First-principles data

Calculations on diffusion of the pair of substitutional Al and a vacancy on Si sites along the (110) twin boundary in MnP-type NiSi with DFT-r2SCAN (remark: not checked against measurements) yield an E_segr vs the same defect in bulk NiSi (<0 = bound) of -0.94 eV.